Within DFT-HSE06, tetragonal Cd1 Hg1 S2 in P-4m2, tetragonal is found to have a theoretical E<sub>gap</sub> of 1.05 eV.
monoclinic La1 Sb2 Se2 Y3 in Pm, monoclinic (-1% biaxial strain in the (100) plane) was studied in DFT-r2SCAN, where its theoretical E<sub>gap</sub> equals 0.00 eV.
Ag3TaSSe3 in R3m (-1.5% biaxial strain in the (0001) plane) was studied in r2SCAN+D3(BJ)-ATM+SOC, where its theoretical E<sub>gap</sub> equals 1.84 eV.
Within DFT-r2SCAN, trigonal Ru3 Sn1 Zr2 in P-3m1, trigonal is found to have a theoretical E<sub>gap</sub> of 0.27 eV.
rhombohedral Cd4 Hg1 S1 Te4 in R3m, rhombohedral (on the lattice of HgZn4STe4) was studied in SOGGA, where its theoretical E<sub>gap</sub> equals 0.00 eV.
Within DFT-PBEsol, tetragonal Au1 Hf2 Ni1 in P4mm, tetragonal (on the lattice of Ti2NiAu) is found to have a theoretical E<sub>gap</sub> of 0.00 eV.
Within DD-RSH-CAM, Na2PbI4 in Cmmm (-1.2% biaxial strain in the (001) plane) is found to have a theoretical E<sub>gap</sub> of 4.29 eV.
Within vdW-DF3-opt1, cubic As1 Cu1 Rh1 in F-43m, cubic is found to have a theoretical E<sub>gap</sub> of 0.00 eV.
chalcopyrite MgGeAs<sub>2</sub> was studied in DFT-PBEsol, where its theoretical E<sub>gap</sub> equals 0.68 eV.
Within RS-DDH, rhombohedral Al1 In1 O6 Sn1 Sr1 in R3, rhombohedral (+2% biaxial strain in the (11-20) plane, other dimensions held) is found to have a theoretical E<sub>gap</sub> of 5.49 eV.
orthorhombic Si1 Ti1 W1 in Pmmn, orthorhombic was studied in mBEEF, where its theoretical E<sub>gap</sub> equals 0.00 eV.
Within revM06, ZrHgS2 in R-3m is found to have a theoretical E<sub>gap</sub> of 1.77 eV.